Y5Au2Si2 [Cmce] | DFT (r2SCAN) | field gradient Vzz (Au): -19.8 ×10²¹ V/m² | field gradient's asymmetry (Au): 0.49 | quadrupole coupling size (Au): 262 MHz | highest NQR line (Au): 136 MHz
Fe2Pd3Ag [P4/mmm] | r²SCAN + spin-orbit coupling | orbital moments (spins along c, Fe): 0.067 μB | orbital moments (spins along a, Fe): 0.056 μB
SrTiN$_2$(001) deposited on AlSb(100) | r²SCAN+rVV10 | work of separation: 1.23 J/m² | shortest distance across: 1.85 Å
CaMnN$_2$ [Pnma, No. 62] | r²SCAN + spin-orbit coupling | orbital moments (spins along c, Mn): 0.001 μB | orbital moments (spins along b, Mn): -0.005 μB
L21 Co$_2$TaAl, $\mathrm{V_{Al}}$[0], aluminum chemical potential at its upper limit | DFT (r2SCAN) | unrelaxed formation energy: 4.53 eV
Na$_3$NpSb$_2$Te$_6$ [C2/m, No. 12], 121Sb Mössbauer spectroscopy | r²SCAN+rVV10 | isomer shift against InSb (Sb): -7.19 mm/s | quadrupole coupling (Sb): 0.81 mm/s | field gradient Vzz (Sb): -1.84 ×10²¹ V/m² | field gradient's asymmetry (Sb): 0.15
MoMnAs$_2$ [Pmn2$_1$, No. 31] | r²SCAN + spin-orbit coupling | magnetic anisotropy constant: 1.01 MJ/m³ | magnetic anisotropy energy: 0.41 meV per magnetic atom | magnetic anisotropy field: 4.6 T | magnetic hardness parameter: 2.04 | bound on the energy product: 61 kJ/m³
BaAgAu$_2$Sn [I$\bar{4}$m2, No. 119] | DFT (r2SCAN) | field gradient Vzz (Au): 19.9 ×10²¹ V/m² | field gradient's asymmetry (Au): 0.86 | quadrupole coupling size (Au): 263 MHz | highest NQR line (Au): 147 MHz
ScSb$_3$S$_6$ [P2$_1$/m, No. 11] | r²SCAN+rVV10 and r²SCAN | hole polaron mass: 1.5 m_e
Fe$_2$Pd$_6$Zn [Fmmm, No. 69] | r²SCAN + spin-orbit coupling | orbital moments (spins along a, Fe): 0.040 μB | orbital moments (spins along b, Fe): 0.052 μB
Mg$_2$SbN [R$\bar{3}$m, No. 166] | DFT (r2SCAN) | daylight through a 10 nm film: 41 %
ScVO$_2$(SeO$_3$)$_2$ [P2$_1$/c, No. 14], $\mathrm{Si_{V}}$, in the growth limit that most favours this defect | r²SCAN with HSE06 band edges | formation energy with Fermi level at valence band top (charge 0): 3.05 eV | formation energy with Fermi level at valence band top (charge -1): 4.99 eV
IrF4 [P212121] | DFT (r2SCAN) | sizes of spin moments (with spin-orbit coupling, Ir): 0.33 μB | net spin moment (with spin-orbit coupling): 0.66 μB per formula unit
Y$_2$MnFeSi$_2$ [P$\bar{4}$m2, No. 115] | r²SCAN + spin-orbit coupling | orbital moments (spins along [0 1 0.79], Y): 0.001 μB | orbital moments (spins along [0 1 0.79], Mn): 0.015 μB | orbital moments (spins along [0 1 0.79], Fe): 0.061 μB | orbital moments (spins along a, Y): -0.004 μB | orbital moments (spins along a, Mn): 0.009 μB | orbital moments (spins along a, Fe): 0.060 μB
FeNiAl$_2$ [P4/mmm, No. 123] | r²SCAN + spin-orbit coupling | orbital moments (spins along c, Fe): 0.034 μB | orbital moments (spins along a, Fe): 0.032 μB
CrON [C2/m, No. 12] | DFT (r2SCAN) | mean electron effective mass: 3.00 electron masses
Li$_4$Cu$_3$AcF$_{12}$ [Im$\bar{3}$, No. 204] | r²SCAN+U | electrons per atom (filled shells, Cu 3d): 9.4
zinc thiogallate [P$\bar{4}$2m, No. 111], $\mathrm{Ga_{i}}$ | r²SCAN with HSE06 band edges (remark: further charges may be stable) | transition level above valence band (+3/+1): 2.19 eV | transition level below conduction band (+3/+1): 0.98 eV
F-43m AlAs(110) on P3121 GeO2(10-10) | r²SCAN+rVV10 | work of separation: 1.64 J/m²
La$_2$RhAuGa [P2$_1$/m, No. 11], 197Au Mössbauer spectroscopy | DFT (r2SCAN) | quadrupole splitting (Au): 1.83 mm/s | field gradient Vzz (Au): 17.1 ×10²¹ V/m² | field gradient's asymmetry (Au): 0.19
thallium [P6$_3$/mmc, No. 194] | AM05 | elastic constant C44: 8.8 GPa [experiment: C44 7.3 GPa (hexagonal, single crystal, 298 K)]
CsCdP$_3$O$_9$ [Pnma, No. 62], at a temperature of 300 K | DFT (r2SCAN) | lattice thermal conductivity (b): 0.98 W/(m K) | lattice thermal conductivity (c): 0.98 W/(m K)
Na2VBr2Cl2 [Cmmm] | r²SCAN + spin-orbit coupling | orbital moments (spins along [0.03 1 0], V): -0.006 μB
2D heterostructure BiTeI/Mo$_{0.75}$W$_{0.25}$S$_2$ | r²SCAN+rVV10 with HSE06 band edges (remark: this method failed a lab check: barrier for holes) | hole barrier from the lower sheet into the upper: 0.152 eV